DFT results

Crystal  Symmetry  System  Method  Remark  Transition level above valence band (+3/+1) [eV]  Transition level below conduction band (+3/+1) [eV]  Transition level above valence band (+1/-1) [eV]  Transition level below conduction band (+1/-1) [eV]
trigonal bismuth(III) iodide (BiI3)  P-31m, trigonal  Bi self-interstitial (Bi_i)  DFT-HSE06  further charges may be stable  1.71  1.17  1.75  1.13